Calculated properties

Ni₈Fe₂Nb [C2/m, no. 12]
functional: r2SCAN
bulk modulus K: 206 GPa

SrBi₂O₇B₂ [P6₃/m, no. 176]
functional: r2SCAN+rVV10
bulk modulus K: 82 GPa

Ni₂Mn [I4₁/amd, no. 141]
functional: r2SCAN
bulk modulus K: 174 GPa

SnPt₂S₆ [C2/m, no. 12]
functional: r2SCAN+rVV10
bulk modulus K: 45 GPa

Ga₁₂PtSc₄ [Im3̄m, no. 229]
functional: r2SCAN
bulk modulus K: 97 GPa

Lu2Ti4O11 [C2/c]
functional: r2SCAN
bulk modulus K: 169 GPa

AlAg₂SbSe₄ [P1, no. 1]
functional: r2SCAN+rVV10
bulk modulus K: 39 GPa

SnZn₃ [P1̄, no. 2]
functional: r2SCAN
bulk modulus K: 58 GPa

C7H6N6O2 [P-1]
functional: r2SCAN+rVV10
bulk modulus K: 18 GPa

Mn₂OF₃ [Imma, no. 74]
functional: r2SCAN+U
bulk modulus K: 127 GPa

Ga₄Rh₂Ca₃ [C2/m, no. 12]
functional: r2SCAN
bulk modulus K: 63 GPa

PdMgSc [P6̄2m, no. 189]
functional: r2SCAN
bulk modulus K: 86 GPa